r²SCAN run on CuInBi (P6₃mc), constrained to the AuInBi lattice finished: density of states within about 0.2 eV of the Fermi level = 0.494 states/eV per atom
HSE run on BaAgGa₃ (I4mm), biaxially strained by +1.6% in the (001) plane finished: density of states within about 0.2 eV of the Fermi level = 0.378 states/eV per atom, mean in-plane stress, positive in tension = 0.898 GPa
r²SCAN run on TiPdZnAl (F-43m) finished: density of states within about 0.2 eV of the Fermi level = 0.462 states/eV per atom, mean Fermi velocity = 4.325 10⁵ m/s, Drude plasma energy (mean over directions) = 4.405 eV, resistivity times mean free path, ρλ (mean over directions) = 12.84 10⁻¹⁶ Ω m²
GGA-PBEsol run on CaGeO (P4/nmm), constrained to the CaGeN lattice finished: density of states within about 0.2 eV of the Fermi level = 0.272 states/eV per atom, Drude plasma energy (mean over directions) = 5.905 eV, Drude plasma energy (in the basal plane) = 6.915 eV, Drude plasma energy (along c) = 2.995 eV, resistivity times mean free path, ρλ (mean over directions) = 13.57 10⁻¹⁶ Ω m², resistivity times mean free path, ρλ (in the basal plane) = 10.52 10⁻¹⁶ Ω m²